First-principles data

Ca2Rh2Cu (space group Immm) by r²SCAN => mean atoms-in-molecules (AIM) basin volume for Ca 14.0 Å^3, mean atoms-in-molecules (AIM) basin volume for Rh 25.9 Å^3, mean atoms-in-molecules (AIM) basin volume for Cu 19.3 Å^3
orthorhombic CaHfO3 (space group Pnma) by r²SCAN => absolute value of eQV_zz/h at the hafnium nucleus 427 MHz, max. NQR freq. (Hf) 88.8 MHz
Ba2FeInO6 (space group P4/mmm) by r²SCAN+U => cell volume per atom 13.7 Å3/atom
Sc3CrMn8 (space group P1) by r²SCAN => maximum spin moment within an atomic sphere 3.62 Bohr magnetons
Ta3Rh7 (space group C2/m) by r²SCAN => absorption cross section per unit volume of a small sphere in water from 400 to 700 nm 7.5 μm²/μm³, absorption cross section per unit volume of a small sphere in water from 700 to 1350 nm 3.7 μm²/μm³
LaPu2N4 (space group Cmc21) by r²SCAN => effective mass of electrons along the crystallographic c axis 0.61 mₑ, effective mass of electrons along the crystallographic a axis 1.9 mₑ, m_e* along b 3.5 mₑ
Ba2BiZnO5 (space group Cmc21) by r²SCAN => B_0 63 GPa
K3Np2O7 (space group P-1) by r²SCAN+U => heat of formation -2.76 eV/atom
C14H8Cl2N4O2 (space group C2/m) by r²SCAN+rVV10 => cell volume per atom 11.3 Å3/atom
RbKAu4As2 (space group I-4) by r²SCAN+rVV10 => basal-plane hole effective mass 0.22 mₑ, c-axis hole mass m_h,c 1.1 mₑ
Hf2TiC2 (space group C2/m) by r²SCAN => principal EFG component V_zz at the Ti site -9.67 ×10²¹ V/m², asymmetry parameter of the electric field gradient at Ti 0.82, absolute value of eQV_zz/h at the titanium nucleus 57.8 MHz, max. NQR freq. (Ti) 11.5 MHz
CaPdGe2 (space group Immm) by r²SCAN => minimum Ge–Ge interatomic distance 2.41 Å, minimum Pd–Ge interatomic distance 2.50 Å, minimum Ca–Ge interatomic distance 3.02 Å